| formula | symmetry | case | method | remark | highest-frequency Γ mode without LO–TO splitting [cm-1] |
|---|---|---|---|---|---|
| Ag1 Pd2 Zn1 | No. 225 | at 12 GPa | HISS | without LO-TO splitting | 227 |
| MgHgTe2 | P3m1 | at 4 GPa | PBEsol | without LO-TO splitting | 281 |
| Ga4 N1 P2 Sb1 | No. 160 | on the lattice of Ga4NP2As | r2SCAN | without LO-TO splitting | 657 |
| Ag2 Ba1 Br8 | No. 97 | +2% uniaxial strain along [110] | SOGGA | without LO-TO splitting | 215 |
| Cd1 S4 Zn3 | No. 38 | - | HISS+SOC | without LO-TO splitting | 359 |
| Ag1 Al1 Se2 | No. 166 | - | r2SCAN | without LO-TO splitting | 347 |
| Be1 H1 Sb1 Sr1 | No. 156 | -1.5% uniaxial strain along [0001] | PET-MAD-S 1.6 (machine-learned potential) | without LO-TO splitting | 1542 |
| Sr4Ir4AlCdSi2 | I4mm | - | PET-OMat-S (machine-learned potential) | without LO-TO splitting | 373 |